Computed values

We ran HISS on the (010) face of Ni3AgSn3 (Cm) (film thickness 6.1 Å) and found that its work function is 4.52 eV.
When a two-dimensional crystal of ScHCl (R-3m) (3 ML) is calculated with HSE06+D3(BJ) (remark: doubtful), the work function is 3.42 eV.
We ran sX-LDA on Sb incorporated on the Hf sublattice (next to 6 S) in a sheet of Hf2TiS5Se (25% Sb doping) (remark: doubtful: the k-mesh, or the interpolation on it, may be too coarse) and found that its work function is 6.26 eV.
We ran r2SCAN on the (010) face of ZrTiMo2C4 (C2/m) (film thickness 4.6 Å) and found that its work function is 3.95 eV.
When the (11-20) surface of TiTaAlN (P-6m2) (7.5 Å film) is calculated with r²SCAN+SOC, the work function is 3.52 eV.
When the (11-20) face of CaZnGe (P63/mmc) (film thickness 6.4 Å) is calculated with HSE06, the work function is 4.08 eV.
We ran PBEsol on the (010) face of TiAl (Pmma) (film thickness 17.4 Å) and found that its work function is 4.03 eV.
When a slab model of the (0001) surface of Pt3Zn2 (~11 Å slab cut parallel to {111} of the cubic parent structure, with Ni occupying the outermost Pt sites) is calculated with PBEsol, the work function is 4.72 eV.
We ran r²SCAN+D3(BJ)-ATM on the (10-10) face of Ba7Sr4Ca (P-3m1) (film thickness 5.8 Å) and found that its work function is 2.35 eV.
When the (111) face of Fe2Rh6B (Fm-3m) (film thickness 13.4 Å) is calculated with r2SCAN, the work function is 5.08 eV.
When the (100) surface of HfPdGa2 (Pnma) (13.0 Å film) is calculated with r2SCAN, the work function is 4.32 eV.
When the (100) face of ZrMnPt2 (I4/mmm) (film thickness 12.0 Å) is calculated with PBEsol, the work function is 4.27 eV.
When the (001) face of Ca2AgGaN (P21/m) (film thickness 22.1 Å) is calculated with HSE12s, the work function is 2.45 eV.
When the (010) face of CoPdAu2Sn4 (C2/m) (film thickness 4.1 Å) is calculated with HSE06, the work function is 4.56 eV.
When the (100) face of Ru5Pt4 (I4/mmm) (film thickness 8.1 Å) is calculated with HISS, the work function is 4.69 eV.
We ran SOGGA on the (10-11) surface of Ba2N (R-3m) (13.4 Å film) and found that its work function is 2.03 eV.
When the (001) face of Sr4Ag (I4/m) (film thickness 8.1 Å) is calculated with HSE06, the work function is 2.64 eV.
When a slab model of the (001) surface of SrPd4Bi2 (slab thickness of about 11 Å, indexed in the ordered cell, Bi atoms nearest the surface replaced with Sn) is calculated with HSE03, the work function is 3.95 eV.
We ran r2SCAN on the (11-20) face of CoAgCu5 (R3m) (film thickness 6.5 Å) and found that its work function is 4.30 eV.
When the (001) face of ScIrGa2 (P21/m) (film thickness 4.8 Å) is calculated with r2SCAN, the work function is 4.08 eV.
We ran HSEsol on Fe incorporated on the Pt sublattice in a sheet of PtS2 (25% Fe doping) and found that its work function is 6.31 eV.
When the (11-20) face of MgIr2Sn2 (P-3m1) (film thickness 8.9 Å) is calculated with r²SCAN+SOC, the work function is 4.38 eV.
We ran HSE06 on the (100) face of CoAgCu (C2/m) (film thickness 11.9 Å) and found that its work function is 4.03 eV.
When the (10-10) face of Mg3Y3PtSi2 (P-62m) (film thickness 18.6 Å) is calculated with PBEsol, the work function is 3.00 eV.